First-principles data

Within r2SCAN on HSE06 geometries, manganese replacing aluminum in wurtzite aluminum nitride in P6₃mc (charge +1, spin 3/2, about Cs symmetry, nucleus: Al with 4 N at 1.87 to 1.95 Å, 3.08 Å from the atom with the most spin) (remark: the isotropic part lacks core polarization) is found to have a ²⁷Al isotropic hyperfine coupling constant of 5.48 MHz and a ²⁷Al anisotropic hyperfine constant b (A∥ = a + 2b) of 0.86 MHz.
A pair made of carbon replacing aluminum and magnesium replacing aluminum in alpha-alumina in R-3c (charge +3, spin 3/2, about C1 symmetry, nucleus: Al with 6 O at 1.83 to 2.02 Å, 2.02 Å from the atom with the most spin) was studied in HSE (remark: the ground state is unsure; the isotropic part lacks core polarization), where its ²⁷Al isotropic hyperfine coupling constant equals -11.2 MHz and its ²⁷Al anisotropic hyperfine constant b (A∥ = a + 2b) equals -0.14 MHz.